We ran AM05 on CuCo3MoTa (R3m) (remark: doubtful: the result may owe much to the strain of another method's geometry) and found that its magnetic moment per atom is 0.49 Bohr magnetons per atom.